DFT results

Ga₄Ir₂NiSr in No. 166 by r²SCAN => absorption of a small sphere in water (400 to 700 nm) 21 μm²/μm³, absorption of a small sphere in water (700 to 1350 nm) 5.1 μm²/μm³
InZn₂Ir₄Ti in No. 123 by r²SCAN => volume 15 Å³ per atom
Zr₂Ba₅N₆ in No. 2 by r²SCAN+SOC => valence spin splitting 0.00 meV, valence spin splitting coefficient α 0.00 eV Å, conduction spin splitting 0.00 meV, conduction spin splitting coefficient α 0.00 eV Å
In₂RbCsCl₄ in No. 10 by r²SCAN+rVV10 => distance to the next valence band 0.43 eV